Simulation summary

formula & case & theory & remark & EA (bulk band edge, mean of both faces) [eV] \\
\hline
free-standing Hf$_{0.5}$Zr$_{0.5}$O$_2$ slab (parent phase: monoclinic P21/c, orientation: ($\bar{1}$11), cation layers: 3) & interleaved Hf and Zr atomic planes, adsorbate-free & one-shot HSE06 on r2SCAN+rVV10 orbitals and geometries & not checked against measurements; the k-mesh can miss a band edge & 2.49 \\